Computed values

compound & space group & case & method & remark & calculated smallest valence-to-conduction band gap at the same k-point [eV] \\
\hline
LiAlPI(11-20) surface & R3m & 4.2 Å thin film & LDA & doubtful: the cells may differ in a second way, such as a distortion that only some of them made, so their differences needn't come from the stated change & 2.530 \\